{"compound": "monoclinic Tl2Ge5S6", "space_group": "P2_1/c, No. 14", "method": "DFT-HSE06", "theoretical bandgap energy [eV]": 1.12}
{"compound": "hexagonal CoIr2", "space_group": "P6_3/mmc, No. 194", "method": "DFT-r2SCAN", "theoretical bandgap energy [eV]": 0.00}
{"compound": "Hg5CdTe2S4", "space_group": "C2", "method": "DFT-HSE06", "theoretical bandgap energy [eV]": 0.36}
{"compound": "Mn16TeS15", "space_group": "I-43m", "method": "DFT-HSE06", "theoretical bandgap energy [eV]": 3.05}
{"compound": "wurtzite AlN", "method": "HSEsol", "theoretical bandgap energy [eV]": 5.67, "experimental value": "band gap 6.2 eV (adamantine, 300 K)"}
{"compound": "orthorhombic SiSe2", "space_group": "Fdd2, No. 43", "method": "r2SCAN+D4", "theoretical bandgap energy [eV]": 2.58, "experimental value": "SiSe2 (phase not stated): band gap 2.4 eV"}
{"compound": "monoclinic NaSc7Ta2C6Cl6", "space_group": "C2/m, No. 12", "method": "DFT-r2SCAN", "theoretical bandgap energy [eV]": 0.00}
{"compound": "monoclinic NaBa2CoN3", "space_group": "P2_1/m, No. 11", "method": "DFT-HSE06", "theoretical bandgap energy [eV]": 0.43}
{"compound": "orthorhombic AgSbO3", "space_group": "Pnn2, No. 34", "method": "r2SCANh", "theoretical bandgap energy [eV]": 1.99, "experimental value": "AgSbO3 (phase not stated): band gap 2.58 eV"}
{"compound": "monoclinic AgPdF4", "space_group": "C2/m, No. 12", "method": "DFT-HSE06", "theoretical bandgap energy [eV]": 1.53}
{"compound": "triclinic Ba16GaZr3O24", "space_group": "P1, No. 1", "method": "r2SCAN0", "theoretical bandgap energy [eV]": 2.90}
{"compound": "trigonal Ge3Te2Se", "space_group": "P-3m1, No. 164", "method": "DFT-HSE06", "theoretical bandgap energy [eV]": 0.42}